Calculations on a Si dangling bond (backed by three Si) with added H near the interface of SiO2 on Si0.75Ge0.25(001) strained to Si (0.8 Å from interface 2 on the Si₀.₇₅Ge₀.₂₅ side) with DFT-r2SCAN (remark: one site in one model; a lower structure may be missing; the same calculation in HSE06 missed its lab check) yield a binding energy (positive if bound) relative to interstitial H 8.3 Å into the Si0.75Ge0.25 (Fermi level at the VBM of Si0.75Ge0.25) of 2.33 eV, a binding energy (positive if bound) relative to interstitial H 8.3 Å into the Si0.75Ge0.25 (Fermi level at mid-gap of Si0.75Ge0.25) of 2.54 eV and a binding energy (positive if bound) relative to interstitial H 8.3 Å into the Si0.75Ge0.25 (Fermi level at the CBM of Si0.75Ge0.25) of 2.12 eV.